Computed values

BaAuO₂ (space group P6₃/mmc, no. 194) / DFT (r2SCAN) / nearest neighbours (Au–O): 1.91 Å / nearest neighbours (Ba–O): 2.68 Å
Ag₃PdCl₇ (space group Cm, no. 8) / r²SCAN+rVV10 / hole mass (at 16° from the normal to the bc plane): 5.7 m_e / hole mass (at 16° from c): 7.4 m_e / hole mass (along b): 7.8 m_e
CoCuGe (space group P4/nmm, no. 129) / DFT (r2SCAN) / unscreened plasma energy of free electrons: 3.30 eV / least unscreened plasma energy over polarisations: 2.43 eV / lowest plasmon: 17.48 eV / plasmonic quality −ε1/ε2 at 633 nm: 0.16 / sunlight absorbed by an opaque piece: 41 % / daylight through a 10 nm film: 22 %
Rb2Si3B2O10 (space group Fdd2) / hybrid DFT (HSE06) / calculated least direct gap: 7.31 eV / calculated band gap with spin-orbit coupling: 7.31 eV
tetragonal LaOF (space group P4/nmm) / DFT (r2SCAN) / bulk over shear modulus: 2.21 / longitudinal sound speed: 5.55 km/s / transverse sound speed: 2.95 km/s / mean sound speed: 3.30 km/s / Debye temperature: 388 K / minimum lattice thermal conductivity: 1.0 W/(m K)
Ca₂PdGe₃ (space group P6/mmm, no. 191) / DFT (r2SCAN) / elastic constant (C11): 172 GPa / elastic constant (C12): 61.1 GPa / elastic constant (C13): 23.2 GPa / elastic constant (C33): 86.0 GPa / elastic constant (C44): 29.8 GPa
FeTi₅N₆ (space group C2/m, no. 12) / DFT (r2SCAN) (remark: metallic, and in good metals electrons carry most of the heat) / bulk over shear modulus: 1.56 / longitudinal sound speed: 9.76 km/s / transverse sound speed: 5.74 km/s / mean sound speed: 6.36 km/s / Debye temperature: 895 K / minimum lattice thermal conductivity: 2.6 W/(m K)
Ca₂Au₄ZnGa₃ (space group P-4m2, no. 115) / DFT (r2SCAN) / bulk modulus: 84 GPa
RbOH (space group Cmc2₁, no. 36) / DFT (r2SCAN) / electron mass (along a): 0.41 m_e / electron mass (along b): 0.42 m_e / electron mass (along c): 0.42 m_e
Ag6TeS2 (space group C2/c) / hybrid DFT (HSE06) / calculated band gap: 0.9 eV
YIrP (space group I41md) / DFT (r2SCAN) / formation energy: -1.3 eV/atom
Li₂BiIO₆ (space group R-3, no. 148) / r²SCAN shifted to the HSE06 gap / refractive index at long wavelengths: 2.07 / electronic permittivity: 4.27 / refractive index at 589 nm: 2.14 / birefringence at long wavelengths: 0.110 / birefringence at 589 nm: 0.133 / Abbe number: 18
CsKGeSeS2 (space group C2/m) / r²SCAN+rVV10 / nearest neighbours (Ge–S): 2.16 Å / nearest neighbours (Ge–Se): 2.29 Å / nearest neighbours (K–S): 3.17 Å / nearest neighbours (Cs–S): 3.50 Å
Ti5Ru4Ir (space group P4/mmm) / DFT (r2SCAN) / magnetic moment: 0.0 μB/atom
Rb₂CuAs (space group Cmcm, no. 63) / r²SCAN+rVV10 / electron density of states mass: 0.57 m_e / effective density of conduction states at 300 K: 1.1e+19 per cm³ / distance to the next conduction band: 0.02 eV / hole mass: 3.2 m_e / hole density of states mass: 2.9 m_e / effective density of valence states at 300 K: 1.2e+20 per cm³
K₃GdAt₆ (space group C2, no. 5) / r²SCAN+rVV10 / magnetic moment: 0.7 μB/atom
Ca₂Pt₂Ag (space group Immm, no. 71) / DFT (r2SCAN) / interband ε2 (3 eV): 9.3 / interband ε2 (5 eV): 6.1
HfNi₉Sn₂ (space group P4/mmm, no. 123) / DFT (r2SCAN) / absorption of a small sphere in water (400 to 700 nm): 17 μm²/μm³ / absorption of a small sphere in water (700 to 1350 nm): 2.9 μm²/μm³
BaSm₂PtO₅ (space group P4/mbm, no. 127) / hybrid DFT (HSE06) (remark: 4f levels left out) / calculated band gap: 3.9 eV
Hf₂MnCo₅B₂ (space group P4/mbm, no. 127) / DFT (r2SCAN) / elastic constant (C11): 376 GPa / elastic constant (C12): 113 GPa / elastic constant (C13): 147 GPa / elastic constant (C33): 370 GPa / elastic constant (C44): 157 GPa / elastic constant (C66): 125 GPa
K₂InTe₂ (space group Cmc2₁, no. 36) / r²SCAN+rVV10 / interband ε2 (0.5 eV): 0.13 / interband ε2 (0.75 eV): 0.00 / interband ε2 (1 eV): 0.00 / interband ε2 (1.25 eV): 0.00 / interband ε2 (1.5 eV): 0.22 / interband ε2 (2 eV): 1.8
TaPt₆Cu (space group P4/mmm, no. 123) / DFT (r2SCAN) / resistivity times mean free path along worst axis: 12.4 ×10⁻¹⁶ Ω m²
Pd₄Au₃Al₂ (space group C2/m, no. 12) / DFT (r2SCAN) / states at the Fermi level: 0.31 per eV per atom
Mn₃Pa₂O₈ (space group C2/m, no. 12) / hybrid DFT (HSE06) / calculated least direct gap: 2.71 eV / calculated band gap with spin-orbit coupling: 2.55 eV
KNaIrBr₆ (space group P312, no. 149) / r²SCAN+rVV10 / site moments (Ir): 0.49 μB / site moments (Br): 0.05 μB
VNiPt2 (space group P4/mmm) / DFT (r2SCAN) / sizes of spin moments (with spin-orbit coupling, V): 1.54 μB / sizes of spin moments (with spin-orbit coupling, Ni): 0.32 μB / net spin moment (with spin-orbit coupling): 1.18 μB per formula unit
MnPt₈Zn₂ (space group C2/m, no. 12) / DFT (r2SCAN) / nearest neighbours (Pt–Zn): 2.66 Å / nearest neighbours (Mn–Pt): 2.70 Å
K₄Ce₃ScS₈ (space group R-3m, no. 166) / r²SCAN+rVV10 / other spins edge below the valence band top: 0.03 eV / other spins edge above the conduction band bottom: 0.04 eV
PtAg5 (space group Cmmm) / DFT (r2SCAN) / interband ε2 (0.5 eV): 82 / interband ε2 (0.75 eV): 56 / interband ε2 (1 eV): 18 / interband ε2 (1.25 eV): 11 / interband ε2 (1.5 eV): 7.8 / interband ε2 (2 eV): 8.8
TlSbP₂Se₆ (space group P2₁, no. 4) / r²SCAN+rVV10 / hole mass (normal to the bc plane): 1.1 m_e / hole mass (along b): 1.4 m_e / hole mass (along c): 3.0 m_e
Hf₂ZrNi₄Bi₂Sb₂ (space group I-42m, no. 121) / DFT (r2SCAN) / field gradient Vzz (Bi): -23.5 ×10²¹ V/m² / field gradient's asymmetry (Bi): 0.09 / quadrupole coupling size (Bi): 240 MHz / highest NQR line (Bi): 40.0 MHz / field gradient Vzz (Sb): 6.67 ×10²¹ V/m² / field gradient's asymmetry (Sb): 0.02
Sc₄NCl₆ (space group Pbam, no. 55) / DFT (r2SCAN) / electrons per atom (filled shells, Sc 3d): 1.6 / band centre from the Fermi level (filled shells, Sc 3d): -3.45 eV / electrons per atom (filled shells, N 2p): 4.3 / band centre from the Fermi level (filled shells, N 2p): -4.58 eV / electrons per atom (filled shells, Cl 3p): 5.4 / band centre from the Fermi level (filled shells, Cl 3p): -5.76 eV